First-principles data

r²SCAN on r²SCAN+rVV10 geometries run on a free-standing (0001) film of 6 cation layers cut from wurtzite (P63mc) ZnO, bare (remark: not checked against measurements; the relaxation didn't fully converge; unsure, as the film's gap is nearly or fully closed in r2SCAN+rVV10; includes the effect of the field from its faces' net charge; it may have no barrier to the lower form; only metastable) finished: excess energy per surface area (mean of both faces, relative to the crystal) = 1.851 J/m², energy relative to the bulk wurtzite (P63mc) phase = 348.1 meV per cation
HSE06 run on sapphire (alumina), (Y_Al–Ge_Al) defect complex, charge 0, spin 1/2, about C3 symmetry, nucleus: Al with 6 O at 1.84 to 1.99 Å, 3.49 Å from the atom with the most spin, mean of 3 alike (remark: this charge is never the stable one; the isotropic part lacks core polarization) finished: isotropic ²⁷Al hyperfine coupling a = 4.33 MHz, axial ²⁷Al hyperfine coupling b (A∥ = a + 2b) = 0.75 MHz
r²SCAN + transition-state theory with a kT/h prefactor run on dangling bond of N3≡Ga• type near the SiO2 interface with both polar faces of GaN, 0.7 Å into the GaN from interface 1, the Ga face, (0001), of GaN against SiO2, total charge 0, reaction: among the atoms of Ga-Cl + H2O, a step that breaks Ga-O, Ga-O and Ga-Cl and forms Ga-Cl, Ga-O and Ga-O (remark: one path at one site in one model; a more direct path may be much lower; not checked against measurements) finished: log10 of the forward rate per second (at 125 °C) = -3.9, log10 of the forward rate per second (at 400 °C) = 3.2, log10 of the reverse rate per second (at 125 °C) = -8.6, log10 of the reverse rate per second (at 400 °C) = 0.4
HSE06 run on missing aluminum atom near the interface of Al0.5Ga0.5N coherently grown on GaN(0001), 1.6 Å into Al0.5Ga0.5N from interface 1, Ga-face (0001) GaN against Al0.5Ga0.5N, site bonded to 4 N (remark: one site in one model; a metastable level; a broken-symmetry spin state; this method missed its lab check) finished: transition level above valence band of GaN (+1/0) = 0.68 eV, transition level below conduction band of GaN (+1/0) = 2.53 eV, transition level above valence band of Al0.5Ga0.5N (+1/0) = 1.00 eV, transition level below conduction band of Al0.5Ga0.5N (+1/0) = 3.14 eV
HSE06-D3(BJ)//r²SCAN+rVV10 run on low-cristobalite SiO2(101) with 4.9 single silanol groups per square nanometre, reaction O-H* + VO(OiPr)3 → O-V(OH)(OiPr)3* (addition across a double bond), cell cross-section 1.63 nm² parallel to the surface (remark: not checked against measurements) finished: adsorption energy before reaction (negative if bound) = -1.40 eV, reaction energy (from the separated reactants to the product) = -0.56 eV, reaction energy (from the separated reactants to the product, at the best site found) = -0.92 eV
r²SCAN on HSE06 geometries run on o-hafnium oxide [Pca21], (Zr_Hf–Ti_Hf) defect complex, charge +1, spin 1/2, about C1 symmetry, nucleus: Ti with 7 O at 1.88 to 2.27 Å, part of the defect, 2.15 Å from the atom with the most spin (remark: transition-metal guests' couplings missed their lab check; a lower, rearranged state exists; much of the isotropic part may be the PAW potential's error; the electron may be partly the host's own; the orbital term is left out, and may be large; in a test radical the isotropic part was over 25% off the all-electron value) finished: isotropic ⁴⁷Ti hyperfine coupling a = 5.22 MHz
r2SCAN run on indium zinc oxide (amorphous, 5 In per 1 Zn), In atom (bonded to 5 O; 3.76 Å from the defect) at an O vacancy (charge 0; the missing O was bonded to 3 In; nearest metals In at 1.7 Å, In at 1.8 Å, In at 2.1 Å, In at 3.5 Å and In at 3.8 Å) (remark: not checked against measurements; a learned potential made the glass; it may ionize in a larger cell; with the core hole its sign may differ) finished: initial-state In 1s binding-energy shift (relative to its element's mean in the defect-free film) = 0.09 eV, initial-state In 1s binding-energy shift (relative to the same atom without the defect) = -0.02 eV
r2SCAN run on Cu [Fm-3m], ordered alloy with As on 1 of 16 Cu sites, neutral Cu15As cell of symmetry Im-3m (remark: good to about 1 Å³) finished: volume change per As atom (from the pure host) = 4.8 Å³
r2SCAN run on ordered Hf0.5Zr0.5O2 [Pc], Pt_Hf defect, defect with net charge -4 in the polar orthorhombic polymorph, (001) planes occupied alternately by hafnium and zirconium finished: Bader charge of O (one atom 3.7 Å from the defect's centre) = -1.34 e, Bader charge of Zr (one atom 3.9 Å from the defect's centre) = 2.66 e, Bader charge of Hf (one atom 4.1 Å from the defect's centre) = 2.64 e
optB88-vdW//rev-vdW-DF2 run on elementary step Al(Me-amd)Cl2* → AlCl2* + Me-amd* on the Al-terminated NiAl(100) surface, Me-amd: N,N'-dimethylacetamidinate (remark: this method puts whole depositions too far uphill) finished: reaction energy (each species adsorbed separately) = 0.40 eV
B3LYP-D4/C-PCM run on TS4 for the aqueous cleavage of the Si-Ge bond in the SiH2(GeH3)-GeH3 cluster model of SiGe by HF2⁻, 6 further explicit waters, etchant at 1 mol/L, associative path; at this point: H transfer finished: Si-Ge distance (bond to the leaving group) = 6.728 Å, magnitude of the imaginary frequency = 882 cm-1
ωB97M-V/SMD//B3LYP-D4 run on first transition state in the aqueous cleavage of the Si-C bond of Si(OH)-CH2 at a corner of the cage Si4(CH2)6, whose other corners bear H (a cluster model of SiC) by water, 3 further explicit waters, in pure water, dissociative path; at this point: Si-C breaks and 3 H transfers finished: Si-C Wiberg bond order (bond to the leaving group) = 0.46, intrinsic atomic orbital charge on the central Si = 1.58 e, intrinsic atomic orbital charge on the leaving C = -1.10 e
r²SCAN molecular dynamics run on F-terminated Si(111) (one F per surface Si atom), recoil ejection of Si from the surface, out-of-plane outward kick to Si, recoil energy 13.01 eV, surface bonds 4 Si-Si, 2.36 Å below the highest atom, 1.15 nm² cell, T 0 K, one MD run finished: greatest force pulling the Si back = 4.66 eV/Å, rise of the Si at the greatest force = 1.79 Å, angle of its flight from the normal (as the Si comes clear) = 10 degrees, kinetic energy of its lateral motion (as the Si comes clear) = 0.01 eV, kinetic energy of the slab (as the Si comes clear) = 1.67 eV, largest displacement in the slab (as the Si comes clear) = 1.56 Å
HSE06 run on 3C-silicon carbide, (C_Si–B_Si) defect complex, 3C polytype, charge 0, spin 1/2, about Cs symmetry, nucleus: C with 4 C at 1.57 to 1.68 Å, part of the defect, 1.57 Å from the atom with the most spin finished: isotropic ¹³C hyperfine coupling a = -23.8 MHz, axial ¹³C hyperfine coupling b (A∥ = a + 2b) = 0.69 MHz, net spin on the atom (in its Voronoi cell) = -0.009 electrons, net s spin on the atom (in its PAW sphere) = -0.004 electrons, net p spin on the atom (in its PAW sphere) = -0.015 electrons
r2SCAN run on hexagonal titanium (Ti) [P63/mmc], Fe_Ti defect (remark: not checked against measurements) finished: solution energy (against bulk Fe) = 0.48 eV
HSE06 on r²SCAN geometries run on amorphous InGaZnO_x (In/Ga/Zn molar ratio 2/3/1), Ga atom (with a share of the trapped electrons; neighbours O at 1.81, 1.91 and 1.95 Å; nearest metal In at 2.57 Å; 3.46 Å from the defect) at interstitial H (charge -1; as a hydroxyl; nearest metals Ga at 2.3 Å, Zn at 2.5 Å, Zn at 2.8 Å, Ga at 2.9 Å and In at 2.9 Å) (remark: such values missed their lab check; a learned potential made the glass; it may ionize in a larger cell; metals trap two of the electrons, and in HSE06 such forms are almost never as stable as charge +1) finished: quadrupole coupling C_Q of ⁷¹Ga = -27.6 MHz, field-gradient asymmetry η = 0.84
r2SCAN run on zinc-blende aluminum arsenide [F-43m], (Vac_As–C_As) defect complex, charge 0, Cs symmetry, local vibrational mode: the 3rd highest of 11 found about its light atoms, mainly a stretch of Al-C (remark: the defect has a further local mode, which wasn't calculated) finished: share of the mode's kinetic energy (on the defect's C) = 0.82, share of the mode's kinetic energy (on an Al 2.04 Å from the defect's C, the highest in share of 3 such) = 0.11, share of the mode's kinetic energy (on an Al 1.96 Å from the defect's C) = 0.02, share of the mode's kinetic energy (on an Al 2.04 Å from the defect's C, the 2nd highest in share of 3 such) = 0.02, share of the mode's kinetic energy (on an Al 2.04 Å from the defect's C, the 3rd highest in share of 3 such) = 0.02, angle of the motion from a ⟨111⟩ direction (for the defect's C) = 4 degrees
r²SCAN+rVV10 run on polar orthorhombic HfO2 (space group Pca2_1) with 3.12% of the cations replaced by Sr and 6.25% by Nb, mechanically free, single SQS configuration Hf29Nb2SrO64, uniform polarization flip, spacer layers turn polar and polar layers turn into spacers (remark: this method missed its lab check; another path to the same state is lower; real films switch at far lower fields) finished: intrinsic coercive field from the path's steepest slope (forward) = 14.7 MV/cm, intrinsic coercive field from the path's steepest slope (backward) = 13.3 MV/cm
HSE06 run on w-aluminum nitride, (Mg_Al–Ge_Al) defect complex, charge -1, spin 1/2, about C1 symmetry, nucleus: N with 3 Al at 1.87 to 1.89 Å and 1 Ge at 2.00 Å, 2.0 Å from the atom with the most spin (remark: this charge is never the stable one) finished: principal ¹⁴N hyperfine value (smallest in size) = 65.2 MHz, principal ¹⁴N hyperfine value (middle in size) = 65.5 MHz, principal ¹⁴N hyperfine value (largest in size) = 81.2 MHz, core-polarization part of the isotropic ¹⁴N hyperfine coupling = -4.10 MHz
PBEsol on HSE06 geometries run on amorphous SiO2 with a monoclinic HfO2(001) overlayer, O vacancy (charge 0; 3.4 Å into the monoclinic HfO2 from the interface; nearest its centre are Hf at 1.9 Å, Hf at 2.0 Å and Hf at 2.1 Å) in a stack (remark: atoms' shifts narrowly missed their lab check; one small model of the interface) finished: initial-state Hf 4f binding-energy shift caused by the defect (one atom 1.9 Å from the defect's centre) = 0.07 eV, initial-state Hf 4f binding-energy shift caused by the defect (one atom 2.0 Å from the defect's centre) = 0.02 eV, initial-state Hf 4f binding-energy shift caused by the defect (one atom 2.1 Å from the defect's centre) = -0.32 eV, initial-state O 1s binding-energy shift caused by the defect (mean over 2 atoms 2.5 Å from the defect's centre) = 0.16 eV, initial-state O 1s binding-energy shift caused by the defect (one atom 2.6 Å from the defect's centre) = 0.15 eV, initial-state O 1s binding-energy shift caused by the defect (one atom 2.7 Å from the defect's centre) = 0.09 eV
HSE06 run on cubic ordered Ga0.875Al0.125As [F-43m], C_Ga defect, atomically ordered alloy, substitution at the 4a Wyckoff site, 4 neighbouring As atoms, average site–As distance 2.46 Å (remark: a charge may not be stable; this method missed its lab check on levels) finished: emission width at 300 K (hole capture at charge 0) = 0.18 eV
harmonic transition-state theory on optB88-vdW//rev-vdW-DF2 run on *CH3CH2OH → *CH2CH2OH + *H on CH2CHCH2*-precovered Ru(0001), 2.9 CH2CHCH2* nm⁻², 1.02 nm² of surface per periodic cell (remark: the same calculation in rev-vdW-DF2 missed its lab check on clean surfaces' barriers) finished: log10 of the forward rate constant in s⁻¹ (200 °C) = 2.8, log10 of the forward rate constant in s⁻¹ (300 °C) = 4.3, log10 of the forward rate constant in s⁻¹ (400 °C) = 5.4, log10 of the backward rate constant in s⁻¹ (300 °C, per site at unit coverages) = 4.4
r2SCAN run on amorphous In-Ga-Zn oxide (In:Ga:Zn = 1:1:4), Zn atom (bonded to 4 O and 1 H; to 4 O without the defect; 1.71 Å from the defect) at an O vacancy with one H 2.9 Å away (charge -1; as H on metal; the missing O was bonded to 4 Zn; the metals nearest to the vacant site are Zn at 1.1 Å, Zn at 1.6 Å, Zn at 2.2 Å, Zn at 3.2 Å and Zn at 3.3 Å) (remark: not checked against measurements; a learned potential made the glass; metals trap two of the electrons, and in HSE06 such forms are almost never as stable as charge +1; includes a lasting rearrangement of the glass; without the cell's charged background, about 0.2 eV higher per unit of positive charge; with the core hole its sign may differ) finished: initial-state Zn 1s binding-energy shift (relative to its element's mean in the defect-free film) = 0.24 eV, initial-state Zn 1s binding-energy shift (relative to the same atom without the defect) = 0.53 eV
r2SCAN run on excess hydrogen atom in a-Ru80P20, zero-point energy omitted, average of the model structures (remark: this method missed its lab check on diffusion barriers; for H in metallic glasses such barriers are mostly above the measured ones; a learned potential made the glass) finished: activation energy of permeation (per atom, from H2 gas) = 0.67 eV, activation energy of diffusion = 0.66 eV
PBEsol run on amorphous InGaZnO4 surface model (OH coverage = 6.9 nm⁻²), band of the skeletal bend at OH bonded to Ga and In (mixed with the skeletal bend at C bonded to three C and N; In-O stretch of OH bonded to Ga and In; one mode per cell) at the reacting site before the step O-SiH2(NHtBu)* + H2O → O-SiH2(OH)* + tBuNH2 (earlier: SiH2(NHtBu)2 binds at O-H and loses NHtBu as tBuNH2), cell covering 1.2 square nanometres (remark: not checked against measurements; one small patch, and a learned potential made the glass; less sure, as it couples to atoms that were held) finished: infrared intensity (per cell, field normal to the surface) = 0.0 km/mol
rev-vdW-DF2 run on surface reaction SiClCH2CHCH2_ads → CH2CHCH2_ads + SiCl_ads at the Co/Si-terminated (110) surface of CoSi2 (remark: not checked against measurements; the surface itself rearranges) finished: reaction energy (each species adsorbed separately) = 0.05 eV
rev-vdW-DF2 run on the reaction Ti(N(CH3)2)2Cl2* → Ti(CH3NCH2)(N(CH3)2)Cl2* + H* on Si-terminated C49-TiSi2(021) (axes a < c < b) (remark: this method puts whole depositions too far uphill) finished: reaction energy (each species adsorbed separately) = -0.24 eV
optB86b-vdW on r²SCAN geometries run on tetragonal tungsten disilicide (WSi2) [I4/mmm], Os impurity, Δμi ≤ 0 and vacancy E_f ≥ 0 as the only bounds on the rich limits, no limits from other compounds (remark: not checked against measurements; may not be converged with the cell's size; this route is in doubt) finished: equilibrium activation energy of diffusion as an interstitial, from its most stable site (W-rich) = 7.89 eV, equilibrium activation energy of diffusion as an interstitial, from its most stable site (Si-rich) = 8.81 eV
RPBE ΔSCF on r²SCAN+rVV10 geometries run on bare NiSi(010), in the setting Pnma, whose b is the shortest axis, S atom (in F2S; bonded to 2 F, and to Ni of the surface) of reacted SF4 (split into F2S (on Ni) and 2 × F (on Si)), coverage 0.89 per nm² (remark: not checked against measurements; the thin slab distorts; the surface is metastable, as it has a lower form; other products may be lower) finished: core-level S 2p3/2 binding-energy shift (relative to S bonded to 4 F in gaseous SF4, after adding the adsorbate-free surface's work function) = -7.69 eV
r2SCAN run on zinc-blende indium phosphide, (P_In–Cd_In) defect complex, charge -1, C1 symmetry, local vibrational mode: the 8th highest of 10, mostly of atoms other than the defect's P, in a phonon gap finished: share of the mode's kinetic energy (on a P 2.23 Å from the defect's P) = 0.67, share of the mode's kinetic energy (on a P 2.26 Å from the defect's P) = 0.09, share of the mode's kinetic energy (on a P 2.28 Å from the defect's P) = 0.06, share of the mode's kinetic energy (on a nearby Cd) = 0.02
ωB97M-V/C-PCM//B3LYP-D4 run on the aqueous cleavage of the Ge-Ge bond of GeH(GeH3)2-GeH3 (a cluster model of germanium) by water (helped by H3PO4), 3 further explicit waters, etchant at 1 mol/L, direct path with no adduct (remark: this method missed its lab check) finished: Gibbs energy of the reactant complex relative to the separated reactants (25 °C) = 44.7 kJ/mol, Gibbs energy of the intermediate relative to the separated reactants (with the bond broken and a new group on the center, 25 °C) = 191.1 kJ/mol, Gibbs energy of the product complex relative to the separated reactants (25 °C) = 59.5 kJ/mol
r²SCAN+rVV10 run on zero-bias MIM junction of FE Hf0.5Zr0.5O2(001) (Pca2_1) with W(110) on both sides, 8 cation planes thick, ordered alloy, bcc W strained to fit the film, single domain, polarization counted from cubic fluorite, with Ge in place of all the outermost cations at its top interface, polarized away from the top interface (remark: not checked against measurements; an interface reacted) finished: out-of-plane polarization in the film's middle as a share of the bulk's = 87 %